Compound & Space group & Case & Method & Result \\
\hline
vanadium tungsten gallium carbide (V$_3$WGa$_2$C$_2$) & P3m1, #156 & - & HSE06 hybrid DFT & density of states within about 0.2 eV of the Fermi energy 0.397 states/eV per atom \\
iron nickel telluride (FeNi$_2$Te$_4$) & C2/m, #12 & - & rMS-RPBEl & density of states within about 0.2 eV of the Fermi energy 0.696 states/eV per atom \\
intermetallic ZrIn$_2$ & Fddd, #70 & - & OFR2 & density of states within about 0.2 eV of the Fermi energy 1.066 states/eV per atom \\
intermetallic Zr$_2$NbIr$_2$ & Immm, #71 & in the Zr$_2$NbCo$_2$ lattice & DFT (PBEsol) & density of states within about 0.2 eV of the Fermi energy 0.746 states/eV per atom \\
white tin (elemental tin) & - & -1% uniaxial strain parallel to [001] & SCAN & density of states within about 0.2 eV of the Fermi energy 0.450 states/eV per atom; average v$_F$ 13.44 10⁵ m/s; E$_{strained}$ − E$_{unstrained}$ 0.669 meV per atom; uniaxial tensile stress (negative in compression) -0.847 GPa \\
strontium rhodium phosphide (SrRhP) & P6$_3$/mmc, #194 & - & vdW-DF3-opt2 & density of states within about 0.2 eV of the Fermi energy 0.861 states/eV per atom \\
ScSi2 & P6/mmm & - & HSE06 hybrid DFT & density of states within about 0.2 eV of the Fermi energy 0.523 states/eV per atom; average v$_F$ 7.212 10⁵ m/s \\
aluminum silicide (Al$_4$Si) & I4/m, #87 & - & TPSS & density of states within about 0.2 eV of the Fermi energy 0.396 states/eV per atom \\
C54 titanium disilicide & - & - & DFT-LDA & density of states within about 0.2 eV of the Fermi energy 0.378 states/eV per atom \\
intermetallic SrLaCdIn & F-43m, #216 & - & DFT (PBEsol) & density of states within about 0.2 eV of the Fermi energy 0.711 states/eV per atom; average v$_F$ 3.322 10⁵ m/s; G$_H$ 22.71 GPa; modulus of elasticity (Hill average) 57.62 GPa; elastic constant C$_{11}$ 59.66 GPa; elastic constant C$_{12}$ 32.43 GPa \\
intermetallic AuZn$_2$Al & I-4m2, #119 & - & HSE06 hybrid DFT & density of states within about 0.2 eV of the Fermi energy 0.321 states/eV per atom; average v$_F$ 11.22 10⁵ m/s; elastic constant C$_{11}$ 144.2 GPa; elastic constant C$_{12}$ 60.35 GPa; elastic constant C$_{13}$ 80.17 GPa; elastic constant C$_{33}$ 129.8 GPa \\
V4Al3 & I4/mmm & - & r2SCAN meta-GGA & density of states within about 0.2 eV of the Fermi energy 0.539 states/eV per atom \\